First-principles data

| formula | symmetry | theory | remark | result |
|---|---|---|---|---|
| Ag2CdSnSeS3 | Cm | r2SCAN+rVV10 and r2SCAN | signs depend on the cell's orientation | piezoelectric strain constant d11 0.7 pC/N; piezoelectric strain constant d12 0.6 pC/N; piezoelectric strain constant d13 -0.9 pC/N; piezoelectric strain constant d15 21.1 pC/N; piezoelectric strain constant d24 -17.6 pC/N; piezoelectric strain constant d26 -2.8 pC/N |
| Sc2Ba3Ge4O14 | C2, No. 5 | r²SCAN | signs depend on the cell's orientation | piezoelectric strain constant d34 2.1 pC/N; piezoelectric strain constant d36 4.0 pC/N |
| InYTeO6 | P312, No. 149 | r²SCAN | signs depend on the cell's orientation | piezoelectric strain constant d14 -1.0 pC/N; piezoelectric strain constant d22 1.5 pC/N |
| GaNaSiO4 | P63, No. 173 | r²SCAN | signs depend on the cell's orientation | piezoelectric strain constant d14 -1.7 pC/N; piezoelectric strain constant d15 -6.3 pC/N; piezoelectric strain constant d31 -1.1 pC/N; piezoelectric strain constant d33 0.6 pC/N |